[r²SCAN+rVV10//rev-vdW-DF2] atomic nitrogen bound to Mo(110) in the presence of 2.3 preadsorbed acac ligands per nm², 1.75 nm² cell, acac: acetylacetonate (remark: the same calculation in rev-vdW-DF2 missed its lab check on clean surfaces; the layer has a lower arrangement that the search missed): E_form using NH₃ gas and H₂ gas as references = -0.98 eV